crystal & space group & system & method & remark & result \\
\hline
ruthenium aluminide & Pm$\bar{3}$m & free-standing (110) nanofilm (thickness 2.95 nm), 14 layers of atoms, upper face decorated with ordered hydrogen adatoms (7.9 nm⁻²), J ∥ [1$\bar{1}$0], T = 300 K & PBEsol on rescaled r2SCAN geometries & not checked against measurements; a slightly lower magnetic state may exist & Sharvin conductance per unit width with E$_F$ shifted by -0.2 eV 36.2 G₀/nm; Sharvin conductance per unit width with E$_F$ shifted by -0.1 eV 34.6 G₀/nm; Sharvin conductance per unit width with E$_F$ shifted by +0.1 eV 29.7 G₀/nm; Sharvin conductance per unit width with E$_F$ shifted by +0.2 eV 27.2 G₀/nm \\
amorphous InGaZnO4 & - & O atom (neighbours Zn at 1.96 Å (which has 4 O), Ga at 2.03 Å (5 O), In at 2.13 Å (5 O), In at 2.29 Å (6 O); 2.71 Å from the defect) at an O vacancy (charge +2; the missing O was bonded to 1 In, 1 Ga and 2 Zn; nearest metals Zn at 2.2 Å, Zn at 2.4 Å, In at 2.4 Å, Ga at 3.0 Å and In at 3.6 Å), 1 eV broadening, energy scale calibrated to ZnO's measured peak & r2SCAN with a full core hole & such values missed their lab check; a learned potential made the glass; includes a lasting rearrangement of the glass & O K-edge XANES onset energy at σ = 0.25 Mb 531.28 eV; centre of gravity of the oxygen K-edge X-ray absorption spectrum over 528–548 eV 538.65 eV; O K-edge NEXAFS peak position (1st of 3) 534.1 eV; energy of the 2nd of 3 maxima in the oxygen K-edge X-ray absorption spectrum 538.4 eV; position of the 3rd of 3 oxygen K-edge X-ray absorption peaks 541.9 eV \\
molybdenum disilicide & - & (3 2 $\bar{1}$) surface plane, C11b structure, unreconstructed, vicinal to (110), third lowest-energy edge termination in PBEsol at midway chemical potentials, whose least coordinated atom is Mo with 5 neighbours, with 1 fewer Si atom per period than the crystal and its terraces would have & r2SCAN+rVV10 on rescaled PBEsol geometries & not checked against measurements & WF 3.84 eV \\
atomic fluorine adsorbed on NiAl(110) exposing both Al and Ni atoms & - & - & rev-vdW-DF2 & this method missed its lab check & surface binding energy of the adsorbate, E$_b$ (negative if bound) -4.89 eV; reaction energy of formation from gaseous HF and gaseous H$_2$ -0.99 eV \\